Calculated properties

[LDA] AlB2-type HfB₂ in P6/mmm, no. 191: density of states within about 0.4 eV of the Fermi energy = 0.099 states/eV per atom
[PBEsol] Ca₃PtAl₃Sn₂(10-10) surface in P-62m, no. 189, 18.8 Å slab: electron work function = 3.3 eV
[r2SCAN] Rh₃Cu₄(110) surface in I4/mmm, no. 139, 7.5 Å slab: average nearest-neighbor distance = 2.494 Å, z_max − z_min of the slab's atomic positions = 5.596 Å, shortest nearest-neighbor distance = 2.440 Å
[PBEsol] RhPt₃Sb₈ in R-3, no. 148: calculated band gap = 0.0 eV
[r2SCAN] BaYIn₂(110) surface in P4/mmm, no. 123, 11.0 Å slab: surface energy = 0.6 J/m2
[r2SCAN] Zr₃TiTa₄Ge₄ in Amm2, no. 38: average distance d_avg from Zr to the 5 nearest atoms = 2.789 Å
[PET-OMat-S (machine-learned potential)] Ba₂ZrTiO₆ in Fm-3m, no. 225, neutral Zr_Ti defect, vs. pure elements, 40 atoms/cell: formation enthalpy = -0.8 eV
[HSE06] RaCa2As2 in P-3m1, (10-11) surface, 11.2 Å film: ionisation energy = 3.5 eV
[DD-PBE0] SrCaY₄S₈ in R3m, no. 160, neutral Oᵢ defect, 28-atom supercell: calculated maximum gap around the Fermi energy = 3.985 eV, calculated gap between the highest occupied and lowest unoccupied levels = 3.985 eV
[HSE06] CrRu₃(001) surface in Pmmn, no. 59, 9.2 Å slab (remark: doubtful: it includes the strain energy of another functional's geometry): surface energy = 2.7 J/m2
[r2SCAN] BaAg₂SiSe₂Te₂ in C2, no. 5, neutral Vac_Si defect, 32-atom supercell: average nearest-neighbor outward relaxation at the defect site = -0.333 Å, maximum displacement of a host atom from its unrelaxed position = 1.249 Å
[HSE06] Cd₂ZnS₃ in P6₃mc, no. 186, Hg_Zn defect, substitution level 1/6: calculated maximum gap around the Fermi energy = 2.203 eV, calculated gap between the highest occupied and lowest unoccupied levels = 2.203 eV
[HSE06] Fe3PdNi6 in P21/m, (010) surface, 8.1 Å film: calculated band gap = 0.0 eV
[r2SCAN] FrTlCl₃ in Fm-3m, no. 225: a-axis length = 11.21 Å
[EAM (force field)] Ta₈Pd in I4/mmm, no. 139: lowest optical phonon frequency at Γ (imaginary shown as negative) = 63.63 cm-1
[PBEsol] FeB₄ in P6₃/mmc, no. 194, Ga_B defect (7-fold site), substitution level 1/32: density of states within about 0.4 eV of the Fermi energy = 0.348 states/eV per atom, spin polarization near EF = -1.53 %
[LDA] ZrTi₃Mo₄Ge₄ in Pm, no. 6 (remark: doubtful: it includes the strain energy of another functional's geometry): ΔEf = -0.5 eV atom⁻¹
[PBEsol] La₂Pd₄Ga₃Al in P-4m2, no. 115, neutral Vac_Ga defect (4-fold site), 30-atom supercell: density of states within about 0.4 eV of the Fermi energy = 0.688 states/eV per atom
[r2SCAN] Ti₂Ta₃Ge₃ in P6₃/mcm, no. 193, neutral Ti_Ta defect, 32-atom supercell (remark: doubtful: the cells may differ in a second way, such as a distortion that only some of them made, so their differences needn't come from the stated change): density of states within about 0.4 eV of the Fermi energy = 0.630 states/eV per atom
[HSE12s] RuCo3CuAl3 in P4mm, Ga substituting for Al (next to 8 Al, 4 Co, 1 Cu and 1 Ru), 1 in 12: density of states within about 0.4 eV of the Fermi energy = 0.274 states/eV per atom, spin polarization near EF = -18.27 %, net μ_spin per cell = 21.47 μ_B, largest local spin magnetic moment μ_spin = 2.383 μ_B
[HSE06] Mo₆CoPt in P4/mmm, no. 123: density of states within about 0.4 eV of the Fermi energy = 0.742 states/eV per atom
[r2SCAN+D4] KBO₂ in R-3c, no. 167, neutral Vac_O defect (6-fold site), vs. pure elements, 48 atoms/cell: formation enthalpy = 6.6 eV
[r2SCAN] RbAu₂AsS₄(100) surface in I222, no. 23, 9.3 Å slab: surface energy = 0.3 J/m2
[r2SCAN+rVV10] Mg₁₂PSe₁₁ in R3m, no. 160: largest local spin magnetic moment μ_spin = 0.457 μ_B